We ran PBE0-D3(BJ) on the gas-phase reaction TiH4 → TiH3 + H and found that its length of the Ti-H bond to the dissociating ligand before dissociation is 1.694 Å, its total bond order to the leaving ligand (Wiberg-Mayer analysis) is 0.91, its relaxed stretching force constant of the bond being broken is 179 N/m, its Q_Bader(L), L = leaving ligand, reactant geometry is -0.48 e and its electronic dissociation energy to unrelaxed fragments is 240 kJ/mol. We ran PBE0-D3(BJ) on the gas-phase reaction TiH(OMe)3 → Ti(OMe)3 + H and found that its length of the Ti-H bond to the dissociating ligand before dissociation is 1.700 Å, its total bond order to the leaving ligand (Wiberg-Mayer analysis) is 0.84, its relaxed stretching force constant of the bond being broken is 171 N/m, its Q_Bader(L), L = leaving ligand, reactant geometry is -0.48 e and its electronic dissociation energy to unrelaxed fragments is 276 kJ/mol.